We ran PBE on ZrTa8Se (P4/nmm, #129) and found that its net magnetization is 0.00 μ_B/atom.

We ran r²SCAN+rVV10 on RbZnSb2 (P4/nmm, #129) and found that its density ρ is 5.17 g/cc, its energy above the convex hull of competing phases is 54 meV/atom, its atomization energy per atom is 2.34 eV/atom and its N(E_F) is 0.29 per eV per atom.

We ran PBE on TiOsB (Cmcm, #63) and found that its volume is 11.7 Å^3/atom.

We ran r²SCANh on Cu2ZnSiS4 (Pmn21) and found that its E_form is -0.73 eV/atom.

We ran r²SCAN on CaPt (Pnma, #62) and found that its density ρ is 8.56 g/cc, its energy above the convex hull of competing phases is 35 meV/atom, its atomization energy per atom is 4.82 eV/atom and its N(E_F) is 0.03 per eV per atom.

We ran r²SCAN on Mn3B (I4/mcm, #140) and found that its largest atomic magnetic moment is 3.06 Bohr magnetons, its J_s is 0.00 T, its modulus of the electron spin polarization P(E_F) is 0.0 % and its ferromagnetic stabilization energy relative to the lowest competing magnetic order is -227 meV per magnetic atom.

When LiEuF3 (P6_3/m, #176) is calculated with HSE06, the net magnetization is 1.40 μ_B/atom.

We ran vdW-DF-cx on MgAl2H8 (P-3m1, #164) and found that its volume is 12.5 Å^3/atom.